DFT results

formula; space group; theory; remark; E_mix (ref. AuLi₄ and CuLi₄, both I4/m) [meV per atom]
CuAuLi₈; #88; OFR2; doubtful: it includes the strain energy of another functional's geometry; 0.416